Simulation summary

Sr₃SbBr₃ [Pm3̄m] (on the lattice of Sr3AsBr3) was studied in r²SCAN, where its average nearest-neighbor distance equals 3.128 angstrom and its average Sb-site bond length (6 nearest neighbors) equals 3.128 angstrom.
Within LDA, MgBeGe$_2$P$_4$ [I$\bar{4}$] (remark: doubtful: it includes the strain energy of another functional's geometry) is found to have a ΔH$_f$ of -0.25 eV atom⁻¹.
BaCaTiSnO$_6$ [F$\bar{4}$3m] was studied in rigid-ion Morse (force field), where its average volume per atom equals 12.8 Å³ per atom.
V3S3SeTe2 [Cm] (on the lattice of Mo3S3SeTe2) was studied in PBEsol, where its calculated bandgap energy equals 0.00 eV.